DFT results

Li6PBi [P-6m2] | PET-OMAD-S (machine-learned potential) | wavenumber of the lowest-lying optical phonon at the Brillouin zone centre (negative if imaginary): 77.00 cm^-1
Sr2VNbO6 [P4/mmm] | PET-OMat-S (machine-learned potential) | wavenumber of the lowest-lying optical phonon at the Brillouin zone centre (negative if imaginary): -97.28 cm^-1
tetragonal Al2CuCo [No. 123] | PBEsol | wavenumber of the lowest-lying optical phonon at the Brillouin zone centre (negative if imaginary): 156.2 cm^-1
tetragonal sodium octafluoroprotactinate(V) [No. 139] | r2SCAN | wavenumber of the lowest-lying optical phonon at the Brillouin zone centre (negative if imaginary): 59.85 cm^-1 | mean clamped-ion dielectric constant: 2.192 | directionally averaged long-wavelength refractive index: 1.480 | optical birefringence (extraordinary minus ordinary): -0.011